{"compound": "TlInS2-III", "space_group": "P6_3/mmc", "system": "biaxial ε∥ = +2%, (11-20) plane", "method": "MACE-MPA-0 (machine-learned potential)", "E_strained − E_unstrained [meV per atom]": 4.476, "mean in-plane normal stress in the tension-positive convention [GPa]": 1.418}
{"compound": "hexagonal delafossite ScCuO2", "system": "biaxial ε∥ = +1.2%, (10-10) plane", "method": "DFT-PBEsol", "E_strained − E_unstrained [meV per atom]": 3.727, "mean in-plane normal stress in the tension-positive convention [GPa]": 3.905}
{"compound": "MoZr2TiSi8", "space_group": "Amm2", "system": "+1.2% shear strain between [100] and [001]", "method": "MACE-MPA-0 (machine-learned potential)", "E_strained − E_unstrained [meV per atom]": 0.664, "shear stress [GPa]": 1.145}
{"compound": "AlGaN2", "space_group": "P4/mmm", "system": "-0.5% uniaxial strain along [110]", "method": "DFT-PBEsol", "E_strained − E_unstrained [meV per atom]": 0.216, "uniaxial normal stress (compression negative) [GPa]": -1.489}
{"compound": "Zn3SSe2", "space_group": "P3m1", "system": "-0.5% uniaxial strain along [1-100]", "method": "PET-OMat-S+D3(BJ) (machine-learned potential)", "E_strained − E_unstrained [meV per atom]": 0.122, "uniaxial normal stress (compression negative) [GPa]": -0.383}
{"compound": "WHfSi2O8", "space_group": "Imm2", "system": "(001) in-plane biaxial strain of +2%, no out-of-plane cell relaxation", "method": "PET-OMat-S (machine-learned potential)", "E_strained − E_unstrained [meV per atom]": 10.96, "mean in-plane normal stress in the tension-positive convention [GPa]": 7.977}
{"compound": "CsRbSnF6", "space_group": "P3m1", "system": "biaxial ε∥ = -1%, (10-10) plane", "method": "PET-MAD-S 1.6 (machine-learned potential)", "E_strained − E_unstrained [meV per atom]": 0.620, "mean in-plane normal stress in the tension-positive convention [GPa]": -0.523}
{"compound": "antifluorite Rb2Se", "space_group": "Fm-3m", "system": "+0.8% biaxial strain in the (110) plane", "method": "r²SCAN+D3(BJ)-ATM", "E_strained − E_unstrained [meV per atom]": 0.432, "mean in-plane normal stress in the tension-positive convention [GPa]": 0.201}